Simulation summary

With r²SCAN, we obtain for Ti2Fe3Sb2 [R3m] a modulus of rigidity of 87.0 GPa, a Young's modulus of 195 GPa, a Poisson's ratio (μ) of 0.12, a ρ_calc of 7.89 g/cm3, a modulus of hydrostatic compression of 85.5 GPa and a Ranganathan–Ostoja-Starzewski anisotropy index of 0.00.